RPBE//r2SCAN+rVV10 gives the reaction 1/2 H2(g) → H(surface) on Pd(111) slab, initially bare, with H surface coverage of 22.9 atoms per square nanometre (A = 0.79 nm² per surface cell) (remark: r2SCAN+rVV10 missed its lab check; its electronic state is in doubt; r2SCAN+rVV10's magnetism here may be an artefact) an integral reaction energy at this coverage, averaged from zero coverage of -0.18 eV and an interval-averaged reaction energy (coverage from 15.3/nm² to the current coverage) of 0.06 eV.
HSE06//r2SCAN+rVV10 gives the reaction HBr(g) → HBr(surface, split or whole) on TiO2(101) (anatase, initially bare) after HBr adsorption to a surface coverage of 7.8 per square nanometer (A = 1.16 nm² per surface cell) (remark: not checked against measurements; a rebuilt layer, which a real surface needn't reach) an integral reaction energy at this coverage, averaged from zero coverage of -0.67 eV and an interval-averaged reaction energy (coverage from 5.2/nm² to the current coverage) of -0.02 eV.
RPBE//r2SCAN+rVV10 predicts that the reaction 1/2 S2(g) → S(surface) on initially bare Al(111), after adsorbing 3.6 S per nm² (0.83 nm² cell) (remark: r2SCAN+rVV10 missed its lab check) has an integral reaction energy at this coverage, averaged from zero coverage of -2.20 eV and an interval-averaged reaction energy (coverage from 1.2/nm² to the current coverage) of -2.20 eV.
r2SCAN+rVV10 gives the reaction 1/2 O2(g) → O(surface) on Ru(0001) slab, initially bare, with O surface coverage of 11.9 atoms per square nanometre (A = 0.76 nm² per surface cell) (remark: this method missed its lab check) an integral reaction energy at this coverage, averaged from zero coverage of -2.69 eV and an interval-averaged reaction energy (coverage from 7.9/nm² to the current coverage) of -2.21 eV.
RPBE//r2SCAN+rVV10 gives the reaction 1/2 F2(g) → F(surface) on initially bare CoSi2(111), ending in a Si-Co-Si trilayer, after adsorbing 24.6 F per nm² (A = 1.10 nm² per surface cell) (remark: not checked against measurements; a rebuilt layer, which a real surface needn't reach) an integral reaction energy at this coverage, averaged from zero coverage of -3.49 eV and an interval-averaged reaction energy (coverage from 16.4/nm² to the current coverage) of -3.21 eV.
rev-vdW-DF2//r2SCAN+rVV10 predicts that the reaction F(g) → F(surface) on TiN(111), with a full layer of O in the places of the next N, after adsorbing 19.4 F per nm² (A = 0.93 nm² per surface cell) (remark: not checked against measurements; a rebuilt layer, which a real surface needn't reach) has an integral reaction energy at this coverage, averaged from zero coverage of -4.48 eV.
RPBE//r2SCAN+rVV10 gives the reaction H(g) → H(surface) on H-passivated Si(111) slab, one H per top Si atom, with 3.5 H per square nanometre adsorbed on it (A = 1.15 nm² per surface cell) (remark: r2SCAN+rVV10 missed its lab check on metals; a rebuilt layer, which a real surface needn't reach) an integral reaction energy at this coverage, averaged from zero coverage of -1.95 eV.
rev-vdW-DF2//r2SCAN+rVV10 gives the reaction Br(g) → Br(surface) on initially bare Cu(110), after adsorbing 16.7 Br per nm² (0.72 nm² cell) (remark: r2SCAN+rVV10 missed its lab check; a rebuilt layer, which a real surface needn't reach) an integral reaction energy at this coverage, averaged from zero coverage of -2.49 eV.
r2SCAN+rVV10 predicts that the reaction Cl(g) → Cl(surface) on (010) face of orthorhombic NiSi (Pnma, b shortest), initially bare, with chlorine adsorbed at an areal density of 0.9 atoms nm⁻² (A = 1.13 nm² per surface cell) (remark: not checked against measurements; the starting surface has a lower form) has an integral reaction energy at this coverage, averaged from zero coverage of -3.91 eV.
(RPA+rSE)@PBEsol//r2SCAN+rVV10 predicts that the reaction HCl(g) → HCl(surface, split or whole) on amorphous HfO2 surface with an initial OH density of 6.7 nm⁻², after uptake of 5.0 HCl nm⁻² (A = 1.20 nm² per surface cell) (remark: not checked against measurements; a rebuilt layer, which a real surface needn't reach; one patch of a glass that a learned potential made; rSE may overbind here) has an integral reaction energy at this coverage, averaged from zero coverage of -1.17 eV.
r2SCAN+rVV10 gives the reaction HCl(g) → Cl(surface) + 1/2 H2(g) on Mo(110) slab, initially bare, with Cl surface coverage of 10.7 atoms per square nanometre (A = 0.84 nm² per surface cell) (remark: this method missed its lab check) an integral reaction energy at this coverage, averaged from zero coverage of -1.76 eV.
rev-vdW-DF2//r2SCAN+rVV10 gives the reaction H(surface) + 1/2 Br2(g) → Br(surface) + 1/2 H2(g) on Si0.5Ge0.5(100)-(2×1), one H on each dimer atom, with 1.6 H nm⁻² subsequently substituted by Br (A = 1.23 nm² per surface cell) (remark: r2SCAN+rVV10 missed its lab check on metals; one random arrangement of the alloy) an integral reaction energy at this coverage, averaged from zero coverage of -1.37 eV.
r2SCAN+rVV10 gives the reaction 1/2 O2(g) → O(surface) on W(110) slab, initially bare, with O surface coverage of 28.3 atoms per square nanometre (A = 0.85 nm² per surface cell) (remark: this method missed its lab check; a rebuilt layer, which a real surface needn't reach) an integral reaction energy at this coverage, averaged from zero coverage of -3.51 eV and an interval-averaged reaction energy (coverage from 21.2/nm² to the current coverage) of -3.08 eV.
RPBE//r2SCAN+rVV10 predicts that the reaction O(surface) + Br2(g) → 2 Br(surface) + 1/2 O2(g) on Br-substituted, initially bare wurtzite ZnO(10-10) (6.0 O nm⁻² removed, 2 Br added per O removed) (A = 1.34 nm² per surface cell) (remark: not checked against measurements) has an integral reaction energy at this coverage, averaged from zero coverage of -0.03 eV.
r2SCAN+rVV10 predicts that the reaction Cl(g) → Cl(surface) on initially unpassivated GaAs(110) with chlorine adsorbed to an areal density of 5.9 atoms/nm² (A = 1.35 nm² per surface cell) (remark: this method missed its lab check on metals; a rebuilt layer, which a real surface needn't reach) has an integral reaction energy at this coverage, averaged from zero coverage of -3.32 eV.
HSE06//r2SCAN+rVV10 predicts that the reaction OH(surface) + 1/2 F2(g) → F(surface) + 1/2 O2(g) + 1/2 H2(g) on OH-terminated β-Ga2O3(010) (5.8 terminal and 5.8 bridging groups per nm²) after exchange of 2.9 OH groups per nm² for fluorine (A = 1.37 nm² per surface cell) (remark: not checked against measurements) has an integral reaction energy at this coverage, averaged from zero coverage of -0.73 eV.
r2SCAN+rVV10 predicts that the reaction HF(g) → HF(surface, split or whole) on HF-covered MgO(100) (8.5 HF/nm², initially bare) (A = 1.41 nm² per surface cell) (remark: not checked against measurements; a rebuilt layer, which a real surface needn't reach) has an integral reaction energy at this coverage, averaged from zero coverage of -1.88 eV and an interval-averaged reaction energy (coverage from 5.7/nm² to the current coverage) of -1.69 eV.
r2SCAN+rVV10 gives the reaction HBr(g) → HBr(surface, split or whole) on HBr-covered AlN(10-10) (3.2 HBr/nm², initially bare) (A = 0.93 nm² per surface cell) (remark: not checked against measurements) an integral reaction energy at this coverage, averaged from zero coverage of -3.58 eV and an interval-averaged reaction energy (coverage from 2.2/nm² to the current coverage) of -3.31 eV.
rev-vdW-DF2//r2SCAN+rVV10 gives the reaction OH(surface) + HBr(g) → Br(surface) + H2O(g) on Br-substituted, OH-terminated amorphous Al2O3 (rearranged, 1.8 OH nm⁻² replaced) (A = 1.11 nm² per surface cell) (remark: not checked against measurements; a rebuilt layer, which a real surface needn't reach; one patch of a glass that a learned potential made) an integral reaction energy at this coverage, averaged from zero coverage of -0.06 eV and an interval-averaged reaction energy (coverage from 0.9/nm² to the current coverage) of 0.19 eV.
r2SCAN+rVV10 predicts that the reaction O(g) → O(surface) on initially unpassivated NiAl(110) with oxygen adsorbed to an areal density of 17.3 atoms/nm² (A = 0.92 nm² per surface cell) (remark: this method missed its lab check; a rebuilt layer, which a real surface needn't reach; r2SCAN+rVV10's magnetism here may be an artefact) has an integral reaction energy at this coverage, averaged from zero coverage of -7.01 eV.
HSE06//r2SCAN+rVV10 gives the reaction O(surface) + Br2(g) → 2 Br(surface) + 1/2 O2(g) on initially unmodified, bare monoclinic ZrO2(-111) in which 0.8 O per square nanometre have each given way to 2 Br (A = 1.33 nm² per surface cell) (remark: not checked against measurements) an integral reaction energy at this coverage, averaged from zero coverage of -0.59 eV.
rev-vdW-DF2//r2SCAN+rVV10 predicts that the reaction HF(g) → HF(surface, split or whole) on initially bare β-Si3N4(10-10), after adsorbing 0.8 HF per nm² (1.32 nm² cell) (remark: not checked against measurements; a rebuilt layer, which a real surface needn't reach) has an integral reaction energy at this coverage, averaged from zero coverage of -4.44 eV.
rev-vdW-DF2//r2SCAN+rVV10 gives the reaction O(surface) + 2 HCl(g) → 2 Cl(surface) + H2O(g) on initially bare α-quartz SiO2(0001), closed by siloxane bridges, after replacing 7.0 O per nm² by 2 Cl each (1.44 nm² cell) (remark: not checked against measurements; a rebuilt layer, which a real surface needn't reach) an integral reaction energy at this coverage, averaged from zero coverage of 0.07 eV and an interval-averaged reaction energy (coverage from 4.9/nm² to the current coverage) of 0.49 eV.
rev-vdW-DF2//r2SCAN+rVV10 predicts that the reaction 1/2 Cl2(g) → Cl(surface) on Ag(111) slab, initially bare, with Cl surface coverage of 3.5 atoms per square nanometre (A = 0.86 nm² per surface cell) (remark: r2SCAN+rVV10 missed its lab check) has an integral reaction energy at this coverage, averaged from zero coverage of -1.67 eV and an interval-averaged reaction energy (coverage from 1.2/nm² to the current coverage) of -1.68 eV.